First-principles data

With r2SCAN meta-GGA, we obtain for cesium indium bromide (CsInBr3) [Fm-3m, cubic] a D_calc of 4.23 g/cm³, an energy above the convex hull of competing phases of 22 meV/atom and an atomization energy per atom of 2.84 eV/atom. With r2SCAN+U, we obtain for zinc iron oxide (ZnFe3O4) [P4_2/mmc, tetragonal] a largest altermagnetic splitting between spin-up and spin-down bands of 1.66 eV, a mean altermagnetic spin-splitting energy ⟨ΔE⟩ of 0.514 eV and a stabilization energy of the best altermagnetic state over the best non-altermagnetic state of 0.3 meV per magnetic atom. Calculations on potassium manganese zinc arsenide (KMn2Zn2As3) [P4mm, tetragonal] with r2SCAN meta-GGA yield an average volume per atom of 22 Å³/atom. Calculations on intermetallic Th3U2Pd2Pt13 [C2/m, monoclinic] with r2SCAN+rVV10 (remark: the magnetic order is undecided) yield a largest local moment of 2.10 μB, a magnetization of 0.16 T, an absolute spin polarisation at the Fermi level of 76 % and an energy of the lowest non-ferromagnetic order relative to the ferromagnetic state of 1 meV per magnetic atom.